Computed values

1. orthorhombic VB (001) on rhombohedral Zr₃O (101̄1): r²SCAN+rVV10 work of separation 4.24 J/m², shortest distance across 2.45 Å, contact potential 0.867 eV
2. Ni (111) on a X1 oxyorthosilicate-structured La₂SiO₅ (1̄01) substrate: r²SCAN+rVV10 (remark: this method failed a lab check: a work of adhesion's change between two substrates) work of separation 1.18 J/m², work of adhesion (at most twice the metal's surface energy) 1.18 J/m², contact angle 122 degrees
3. orthorhombic InS (100) on cubic SrZrO₃ (100): r²SCAN+rVV10 work of separation 0.288 J/m², shortest distance across 3.06 Å, interface dipole 0.721 eV
4. fcc Pt (110) on tetragonal Nb₃Si₂ (110): r²SCAN+rVV10 work of separation 5.94 J/m², shortest distance across 2.26 Å, contact potential 0.906 eV
5. β′-NbRu (110) on CuAl2-type FeSn₂ (101): r²SCAN+rVV10 work of separation 3.03 J/m², shortest distance across 2.61 Å, contact potential 0.180 eV
6. cubic CuI (110) on hexagonal WSe₂ (0001): r²SCAN+rVV10 work of separation 0.208 J/m², shortest distance across 3.77 Å, interface dipole -0.118 eV
7. trigonal SiTe₂ (0001) on orthorhombic PdSi (111), lattice match 2: r²SCAN+rVV10 work of separation 1.17 J/m², shortest distance across 2.65 Å, contact potential 0.605 eV
8. orthorhombic V₂MoO₈ (010) on rhombohedral Al₂O₃ (0001): r²SCAN+rVV10 work of separation 1.00 J/m², shortest distance across 1.83 Å, interface dipole 0.489 eV
9. P6/mmm YSi2(10-11) on Pmc21 AlInN2(010) [wurtzite (10-10)]: r²SCAN+rVV10 (remark: this method failed a lab check: work of separation) work of separation 2.14 J/m²
10. orthorhombic Ca₂Si (001) on monoclinic TaON (100): r²SCAN+rVV10 work of separation 1.41 J/m², shortest distance across 1.79 Å, interface dipole -2.91 eV
11. hexagonal Na₃P (0001) on cubic PbSe (111): r²SCAN+rVV10 work of separation 0.999 J/m², shortest distance across 2.69 Å, interface dipole -1.06 eV
12. fcc Pt (110) on cubic Rb₃AuO (110): r²SCAN+rVV10 (remark: this method failed a lab check: work of separation) work of separation 1.86 J/m²